Simulation summary

Compound	Space group	System	Theory	Surface energy per unit area [J/m²]
(0001) Rh7B3 surface	P6_3mc	-	r2SCAN meta-GGA	2.12
(160) Ca2Pt8Si surface	Amm2	-	r2SCAN meta-GGA	1.51
(010) NbAsO5 surface	C2/c	-	r2SCAN+rVV10	0.97
(21-1) LaY7O12 surface	C2/c	-	r2SCAN meta-GGA	1.00
HfNbInC	P63mc	(10-11) surface	r2SCAN meta-GGA	2.02
Tc2PdPt8	C2/m	(51-1) surface	r2SCAN meta-GGA	1.91
(21-30) hexagonal HoInO3 surface	-	-	r2SCAN+rVV10	1.33
(10-10) Hf5Sn3 surface	P6_3/mcm	-	r2SCAN+rVV10	1.82